Computed values

Q: What does r2SCAN meta-GGA give for AlGaIrRu (#47)?
A: The principal component of the electric field gradient at the iridium site is 11.8 ×10²¹ V/m² and the asymmetry parameter η of the Ir EFG tensor is 0.30.

Q: What does r2SCAN meta-GGA give for Ag$_{14}$PtPd (#38)?
A: The principal component of the electric field gradient at the platinum site is -5.33 ×10²¹ V/m² and the asymmetry parameter η of the Pt EFG tensor is 0.16.

Task: estimate the r2SCAN meta-GGA result for AuCu$_2$Ni (#139).
Answer: principal component of the electric field gradient at the gold site 5.48 ×10²¹ V/m², asymmetry parameter η of the Au EFG tensor 0.00, magnitude of C$_Q$(Au) 72.5 MHz and highest zero-field quadrupole resonance frequency of the Au nuclei 36.2 MHz

Q: What does r2SCAN meta-GGA give for Dy2AuAl6Si4 (R-3m)?
A: The principal component of the electric field gradient at the gold site is 8.02 ×10²¹ V/m², the asymmetry parameter η of the Au EFG tensor is 0.00, the magnitude of C$_Q$(Au) is 106 MHz and the highest zero-field quadrupole resonance frequency of the Au nuclei is 53.0 MHz.

Task: estimate the r2SCAN meta-GGA result for SnAu$_2$Ag$_5$ (#55).
Answer: principal component of the electric field gradient at the gold site -3.86 ×10²¹ V/m², asymmetry parameter η of the Au EFG tensor 0.33, magnitude of C$_Q$(Au) 51.1 MHz and highest zero-field quadrupole resonance frequency of the Au nuclei 26.0 MHz

Task: estimate the r2SCAN meta-GGA result for Au$_3$Zr$_5$ (#193).
Answer: principal component of the electric field gradient at the gold site 21.5 ×10²¹ V/m², asymmetry parameter η of the Au EFG tensor 0.28, magnitude of C$_Q$(Au) 284 MHz and highest zero-field quadrupole resonance frequency of the Au nuclei 144 MHz

Q: What does r2SCAN meta-GGA give for Ga$_2$Pt$_2$Y (#139)?
A: The principal component of the electric field gradient at the platinum site is -18.1 ×10²¹ V/m² and the asymmetry parameter η of the Pt EFG tensor is 0.00.

Task: estimate the r2SCAN meta-GGA result for PtRuY$_4$ (#15).
Answer: principal component of the electric field gradient at the platinum site 13.8 ×10²¹ V/m² and asymmetry parameter η of the Pt EFG tensor 0.39